When orthorhombic Co2 Mn1 Sn3 (Cmmm) (biaxial ε_∥ = +2%, (100) plane) is calculated with DFT-r2SCAN (remark: doubtful: the cells may be in different spin or electronic states, so their differences needn't come from the stated change), the out-of-plane strain normal to (100) is -1.036 %.